When YRuGeSi2 in Fmm2 is calculated with DFT (PBEsol), the volume is 17.3 A^3/atom.
We ran r2SCAN meta-GGA on tetragonal CoScZnZr in P4mm and found that its cell length a is 3.248 Å, its c-axis lattice parameter is 6.573 Å, its mass density is 6.237 g/cm3, its mean NN distance is 2.792 Å, its smallest first-neighbour distance of zinc is 2.865 Å and its longest Zn–X distance (X = first-shell neighbor) is 3.314 Å.